Zr2Ni4ZnAl (P-3m1) was studied in SevenNet-0 (machine-learned potential), where its lowest optical phonon at the zone centre (negative if imaginary) equals 83.78 cm⁻¹.
Within r²SCAN+rVV10, FeCo3 (I4/mmm) is found to have a net magnetic moment of 2.03 μB/atom.
CSi5 (P2/c) was studied in OFR2 (remark: doubtful: it includes the strain energy of another functional's geometry), where its formation energy equals 0.14 eV/atom.
Within SevenNet-l3i5 (machine-learned potential), Sr4Sb2Se (I4/mmm) is found to have a lowest optical phonon at the zone centre (negative if imaginary) of -26.86 cm⁻¹.
Pd5Sn (Pmmn) was studied in BLYP (remark: doubtful: it includes the strain energy of another functional's geometry), where its formation energy equals -0.19 eV/atom.
Within vdW-DF, LaCu3P2 (P-3m1) (remark: doubtful: it includes the strain energy of another functional's geometry) is found to have a formation energy of -0.52 eV/atom.
CdPb2ZnO4 (Imm2) (at 7.5 GPa) was studied in DFT (PBEsol), where its hole mass (harmonic mean over directions) equals 0.478 m_e.
Within MACE-MPA-0 (machine-learned potential), ZrGaNi6 (P4/mmm) is found to have a volume of 12.5 Å³/atom.